We ran AMSET without the carriers' screening of phonons (r2SCAN's bands fitted to HSE06's, with spin-orbit coupling) on Sc3InS6 (C2/c) (temperature: 600, bands: hse06, carriers: holes, doping: 19) and found that its thermoelectric power from AMSET for 10¹⁹ holes/cm³ at 600 K is 445 uV/K, its maximum p-type power factor at 600 K from AMSET is 7.6 μW/(cm K²), its maximum p-type power factor along the best axis at 600 K from AMSET is 12.3 μW/(cm K²), its AMSET p-type PF_best/PF_worst at 600 K and the optimal doping for the best axis is 3.8 and its maximum p-type thermoelectric figure of merit at 600 K (assumed κL) is 0.34.
When AgCuAl2S4 (I-4) (temperature: 600, bands: hse06, carriers: holes, doping: 19) is calculated with AMSET without the carriers' screening of phonons (r2SCAN's bands fitted to HSE06's, with spin-orbit coupling), the thermoelectric power from AMSET for 10¹⁹ holes/cm³ at 600 K is 559 uV/K, the maximum p-type power factor at 600 K from AMSET is 6.6 μW/(cm K²), the maximum p-type power factor along the best axis at 600 K from AMSET is 6.8 μW/(cm K²), the AMSET p-type PF_best/PF_worst at 600 K and the optimal doping for the best axis is 1.1 and the maximum p-type thermoelectric figure of merit at 600 K (assumed κL) is 0.33.
We ran AMSET without the carriers' screening of phonons (r2SCAN's bands fitted to HSE06's, with spin-orbit coupling) on Cd3Te2Se (Cc) (temperature: 600, bands: hse06, carriers: holes, doping: 19) and found that its thermoelectric power from AMSET for 10¹⁹ holes/cm³ at 600 K is 386 uV/K, its maximum p-type power factor at 600 K from AMSET is 9.7 μW/(cm K²), its maximum p-type power factor along the best axis at 600 K from AMSET is 10.4 μW/(cm K²), its AMSET p-type PF_best/PF_worst at 600 K and the optimal doping for the best axis is 1.2 and its maximum p-type thermoelectric figure of merit at 600 K (assumed κL) is 0.43.
When Ca3SnTe4 (R-3m) (temperature: 600, bands: hse06, carriers: holes, doping: 19) is calculated with AMSET without the carriers' screening of phonons (r2SCAN's bands fitted to HSE06's, with spin-orbit coupling), the thermoelectric power from AMSET for 10¹⁹ holes/cm³ at 600 K is 314 uV/K, the maximum p-type power factor at 600 K from AMSET is 2.3 μW/(cm K²), the maximum p-type power factor along the best axis at 600 K from AMSET is 4.0 μW/(cm K²), the AMSET p-type PF_best/PF_worst at 600 K and the optimal doping for the best axis is 295.9 and the maximum p-type thermoelectric figure of merit at 600 K (assumed κL) is 0.11.